Calculated properties

According to r2SCAN+rVV10, one Pt atom on free-standing monolayer 1H-WSe2 with a vacancy of one W and three of its Se neighbours (cut from the upper face) (where it lands from above, in a periodic sheet of 77 atoms) has an ε_HOMO relative to E_vac on the atom's side of -5.21 eV and an E_LUMO vs. vacuum level on the side with the atom of -4.81 eV.
At the r2SCAN ΔSCF on r2SCAN+rVV10 geometries level, a surface O atom (bonded to 2 Hf, and to Hf of the adsorbate; 0.7 Å below the adsorbate-free surface's top heavy atom) beside the adsorbed product of the step O-H* + O-Hf(OMe)3* → (O)2Hf(OMe)2* + MeOH (earlier: Hf(OMe)4 monomer binds at O-H and loses OMe as MeOH) on OH-terminated m-HfO2(-111) (terminal OH: 2.3 nm⁻², bridging OH: 2.3 nm⁻²) (coverage 0.76 per nm²) (remark: its lab check passed, but had no case like this; the product may have lower forms) shows an E_B(O 1s) (adsorbate-free surface E_vac = 0, calibrated to one experimental line) of 535.23 eV, an O 1s binding energy shift relative to the substrate peak of 0.02 eV, an initial-state contribution to the O 1s core-level shift relative to the substrate peak of -0.12 eV and a final-state contribution to the O 1s core-level shift relative to the substrate peak of 0.14 eV.